When PtAl$_5$ (No. 123) is calculated with r2SCAN meta-GGA, the density of states within about 0.2 eV of the Fermi energy is 0.364 states/eV per atom. When LaNi$_2$P$_2$ (No. 139) (-1% [110] uniaxial strain) is calculated with GGA-PBE, the density of states within about 0.2 eV of the Fermi energy is 0.391 states/eV per atom, the E(ε) − E(0) is 0.815 meV per atom and the uniaxial stress (+ tensile, − compressive) is -1.685 GPa. When Ag$_3$In$_4$ (No. 139) ([001] axis strained by +1.5%, remaining dimensions unchanged) is calculated with GGA-PBEsol, the density of states within about 0.2 eV of the Fermi energy is 0.349 states/eV per atom. We ran GGA-PBEsol on Pd$_2$GeSi (No. 4) (+2.4% biaxial (001) strain at constant perpendicular cell length) and found that its density of states within about 0.2 eV of the Fermi energy is 0.323 states/eV per atom, its E(ε) − E(0) is 17.89 meV per atom and its average in-plane stress (σ$_{xx}$ + σ$_{yy}$)/2 (tensile > 0) is 7.543 GPa. We ran GGA-PBEsol on a nanosheet of ZrSnTe$_4$ and found that its density of states within about 0.2 eV of the Fermi energy is 0.322 states/eV per atom. When a nanosheet of TaWSe$_2$S$_2$ is calculated with r2SCAN meta-GGA, the density of states within about 0.2 eV of the Fermi energy is 0.407 states/eV per atom. We ran GGA-PBE on Mo$_2$GeSi$_3$ (No. 38) (+0.8% [100] uniaxial strain) and found that its density of states within about 0.2 eV of the Fermi energy is 0.090 states/eV per atom. When SiC (P63/mmc) (-2% uniaxial strain along [11-20]) is calculated with DFT-LDA, the density of states within about 0.2 eV of the Fermi energy is 0.111 states/eV per atom, the E(ε) − E(0) is 6.057 meV per atom and the uniaxial stress (+ tensile, − compressive) is -11.84 GPa. When TiSi$_2$C$_3$ (No. 156) is calculated with r2SCAN+rVV10, the density of states within about 0.2 eV of the Fermi energy is 0.353 states/eV per atom. When TaMo$_3$CN (No. 8) (+2.25% biaxial (001) strain at constant perpendicular cell length) is calculated with r2SCAN meta-GGA, the density of states within about 0.2 eV of the Fermi energy is 0.550 states/eV per atom, the E(ε) − E(0) is 24.51 meV per atom and the average in-plane stress (σ$_{xx}$ + σ$_{yy}$)/2 (tensile > 0) is 13.29 GPa. When LiBiS$_3$ (No. 167) is calculated with PBEsol+D3, the density of states within about 0.2 eV of the Fermi energy is 0.966 states/eV per atom. When NbReS$_3$Se (No. 156) is calculated with PBE+D3(BJ), the density of states within about 0.2 eV of the Fermi energy is 0.757 states/eV per atom. When AgZn3 (P-6m2) is calculated with GGA-PBE (remark: doubtful), the density of states within about 0.2 eV of the Fermi energy is 0.209 states/eV per atom and the average Fermi velocity is 12.26 10⁵ m/s. We ran GGA-PBEsol on RbNbNCl (No. 187) (remark: doubtful: the k-mesh, or the interpolation on it, may be too coarse) and found that its density of states within about 0.2 eV of the Fermi energy is 0.634 states/eV per atom. We ran GGA-PBEsol on ZrTiNb$_2$N$_4$ (No. 160) ((0001) in-plane biaxial strain of +1%) and found that its density of states within about 0.2 eV of the Fermi energy is 0.392 states/eV per atom, its E(ε) − E(0) is 2.913 meV per atom and its average in-plane stress (σ$_{xx}$ + σ$_{yy}$)/2 (tensile > 0) is 4.578 GPa. When Ti2AgAl5 (P2) is calculated with r2SCAN meta-GGA, the density of states within about 0.2 eV of the Fermi energy is 0.583 states/eV per atom. We ran DFT-LDA on Pt$_3$Zn$_3$AlSn (No. 38) and found that its density of states within about 0.2 eV of the Fermi energy is 0.311 states/eV per atom. When Hg$_2$AsI (No. 160) is calculated with GGA-PBEsol, the density of states within about 0.2 eV of the Fermi energy is 0.094 states/eV per atom. We ran rev-vdW-DF2 on InBPSb (No. 160) and found that its density of states within about 0.2 eV of the Fermi energy is 0.338 states/eV per atom and its average Fermi velocity is 8.347 10⁵ m/s. We ran GGA-PBE on SbMnO3 (P63/mmc) and found that its density of states within about 0.2 eV of the Fermi energy is 0.107 states/eV per atom, its spin polarisation near the Fermi level is 86.81 % and its maximum spin magnetic moment on a single atom is 3.918 μB. When LiCo$_2$O$_4$ (No. 10) (+1.5% [010] uniaxial strain) is calculated with GGA-PBE (remark: doubtful), the density of states within about 0.2 eV of the Fermi energy is 0.660 states/eV per atom, the E(ε) − E(0) is 4.859 meV per atom and the spin polarisation near the Fermi level is -87.05 %. When PbGe (No. 216) is calculated with r2SCAN meta-GGA, the density of states within about 0.2 eV of the Fermi energy is 0.149 states/eV per atom. When PtCuAl (No. 156) is calculated with r2SCAN meta-GGA, the density of states within about 0.2 eV of the Fermi energy is 0.418 states/eV per atom. Experimentally, Ni (fcc, Fm-3m) has an ordered moment of 0.6 μB (for Ni, 0 K, neutron diffraction). When body-centered cubic nickel is calculated with PW91, the density of states within about 0.2 eV of the Fermi energy is 1.637 states/eV per atom, the average Fermi velocity is 2.760 10⁵ m/s, the spin polarisation near the Fermi level is -54.65 % and the maximum spin magnetic moment on a single atom is 0.533 μB. When TaTiCo6 (P-6m2) is calculated with PW91, the density of states within about 0.2 eV of the Fermi energy is 1.180 states/eV per atom. We ran GGA-PBEsol on InAlAsSb (No. 160) (sheared by +6.75% between the [0001] and [11$\bar{2}$0] axes) (remark: doubtful) and found that its density of states within about 0.2 eV of the Fermi energy is 0.045 states/eV per atom. When CoSnH$_3$ (No. 63) (+1.5% [001] uniaxial strain) is calculated with PBE+D3(BJ), the density of states within about 0.2 eV of the Fermi energy is 0.395 states/eV per atom, the E(ε) − E(0) is 0.496 meV per atom and the uniaxial stress (+ tensile, − compressive) is 1.257 GPa. We ran r2SCAN+rVV10 on TaN (tantalum nitride) (No. 186) and found that its density of states within about 0.2 eV of the Fermi energy is 0.186 states/eV per atom and its average Fermi velocity is 2.801 10⁵ m/s. When MgSnS$_2$ (No. 123) (same cell size and shape as MgSnSe$_2$) is calculated with revPBE, the density of states within about 0.2 eV of the Fermi energy is 0.035 states/eV per atom. We ran GGA-PBE on PtCu$_5$Al$_2$ (No. 166) and found that its density of states within about 0.2 eV of the Fermi energy is 0.270 states/eV per atom. When beta-tungsten monoboride (No. 63) is calculated with GGA-PBE, the density of states within about 0.2 eV of the Fermi energy is 0.391 states/eV per atom and the average Fermi velocity is 6.724 10⁵ m/s. When VFeN$_2$ (No. 115) (-1% [100] uniaxial strain) is calculated with GGA-PBEsol, the density of states within about 0.2 eV of the Fermi energy is 0.779 states/eV per atom, the average Fermi velocity is 2.239 10⁵ m/s, the spin polarisation near the Fermi level is -0.97 %, the maximum spin magnetic moment on a single atom is 0.294 μB, the E(ε) − E(0) is 0.572 meV per atom and the uniaxial stress (+ tensile, − compressive) is -1.638 GPa.